Computed values

Task: estimate the LDA result for Mo3NbS8 [Imm2] (-0.8% [100] uniaxial strain) (remark: doubtful).
Answer: average DOS within approximately ±0.4 eV of the Fermi level 0.241 states/eV per atom